Calculated properties

With r²SCAN, we obtain for Sn2InAg (space group No. 187) (-2% uniaxial deformation along [11-20]) a mean transverse strain ε_trans of 1.442 %.
Calculations on GeSi4 (space group R3m) (-2% uniaxial strain along [0001]) with GGA-PBE yield a mean transverse strain ε_trans of 0.339 %.
Calculations on CdZn2Mg3S3Se3 (space group No. 157) (+1.2% uniaxial deformation along [0001]) with GGA-PBEsol yield a mean transverse strain ε_trans of -0.343 %.
With GGA-PBEsol, we obtain for wurtzite aluminium nitride (-0.75% uniaxial deformation along [11-20]) a mean transverse strain ε_trans of 0.189 %.
Calculations on Al2Ga3As3Sb2 (space group No. 119) (+1.5% uniaxial deformation along [110]) with GGA-PBE yield a mean transverse strain ε_trans of -0.444 %.
With GGA-PBEsol, we obtain for KLiNb2Se4 (space group P-3m1) (+3% uniaxial strain along [11-20]) a mean transverse strain ε_trans of -0.724 %.
Calculations on AlGa2In2As5 (space group No. 160) (-2% uniaxial deformation along [1-100]) with GGA-PBE yield a mean transverse strain ε_trans of 0.514 %.
With GGA-PBEsol, we obtain for stannite GaZn2CuS4 (-1.5% uniaxial deformation along [001]) a mean transverse strain ε_trans of 0.576 %.
Calculations on InAlP2 (space group P-4m2) (+1.6% uniaxial strain along [001]) with GGA-PBEsol yield a mean transverse strain ε_trans of -0.545 %.
With GGA-PBEsol, we obtain for MgO (space group P42/mnm) (-2% uniaxial strain along [001]) a mean transverse strain ε_trans of 0.850 %.
With DFT-LDA, we obtain for CuPt-ordered Ga0.5Al0.5As (-0.75% uniaxial deformation along [0001]) a mean transverse strain ε_trans of 0.156 %.
Calculations on hcp elemental rhodium (space group No. 194) (+1% uniaxial deformation along [0001]) with GGA-PBE yield a mean transverse strain ε_trans of -0.312 %.
With GGA-PBEsol, we obtain for Zr4WC5 (space group R-3m) (+3% uniaxial strain along [0001]) a mean transverse strain ε_trans of -0.720 %.
Calculations on barium hypomanganate (space group No. 166) (+0.5% uniaxial deformation along [0001]) with GGA-PBEsol yield a mean transverse strain ε_trans of -0.167 %.
With GGA-PBEsol, we obtain for Cs2GeCl3I3 (space group No. 160) (+1.5% uniaxial deformation along [0001]) a mean transverse strain ε_trans of -0.220 %.
With PBE+D3(BJ), we obtain for WVS3Se (space group P3m1) (+3% uniaxial strain along [11-20]) a mean transverse strain ε_trans of -0.571 %.
Calculations on Bi3Sn3Th2 (space group No. 166) (-3% uniaxial deformation along [0001]) with r²SCAN yield a mean transverse strain ε_trans of 1.032 %.
With GGA-PBEsol, we obtain for Cs4NaLiSb2Cl12 (space group I4/mmm) (-1% uniaxial strain along [001]) a mean transverse strain ε_trans of 0.246 %.
With rev-vdW-DF2, we obtain for WTaSe2Te2 (space group No. 187) (-1% uniaxial deformation along [1-100]) a mean transverse strain ε_trans of 0.226 %.
Calculations on Ni3PdFe3Mn (space group No. 99) (+0.5% uniaxial deformation along [110]) with GGA-PBE yield a mean transverse strain ε_trans of -0.182 %.
With GGA-PBEsol, we obtain for sodium lanthanum titanate (space group No. 123) (-1.2% uniaxial deformation along [010]) a mean transverse strain ε_trans of 0.334 %.
With GGA-PBEsol, we obtain for Cr3Mo3Si2 (space group No. 155) (+1.5% uniaxial deformation along [0001]) a mean transverse strain ε_trans of -0.414 %.
Calculations on NbTaC (space group No. 156) (-1.2% uniaxial deformation along [1-100]) with GGA-PBE yield a mean transverse strain ε_trans of 0.335 %.
Calculations on ZrRbCsF6 (space group No. 164) (+0.75% uniaxial deformation along [1-100]) with r²SCAN yield a mean transverse strain ε_trans of -0.247 %.
Calculations on SnSiGe2 (space group P3m1) (+1.5% uniaxial strain along [11-20]) with DFT-LDA yield a mean transverse strain ε_trans of -0.339 %.
Calculations on ordered GaP0.4As0.6 (space group No. 160) (+1.5% uniaxial deformation along [11-20]) with GGA-PBEsol yield a mean transverse strain ε_trans of -0.346 %.
Calculations on W3MoO12 (space group I4mm) (-1% uniaxial strain along [110]) with DFT-LDA yield a mean transverse strain ε_trans of 0.356 %.
Calculations on RuCo2NiSi8 (space group R3m) (-3% uniaxial strain along [11-20]) with r²SCAN yield a mean transverse strain ε_trans of 1.133 %.
With GGA-PBEsol, we obtain for Al2GaInN4 (space group No. 156) (+0.5% uniaxial deformation along [1-100]) a mean transverse strain ε_trans of -0.128 %.
With GGA-PBEsol, we obtain for Cu6Hg3As4S12 (space group R3) (+1.5% uniaxial strain along [0001]) a mean transverse strain ε_trans of -0.416 %.
Calculations on Sn2CuAu (space group No. 164) (+3% uniaxial deformation along [1-100]) with GGA-PBEsol yield a mean transverse strain ε_trans of -1.153 %.
With GGA-PBEsol, we obtain for stannite-type CdCu2SiTe4 (+0.8% uniaxial deformation along [110]) (remark: doubtful) a mean transverse strain ε_trans of -0.275 %.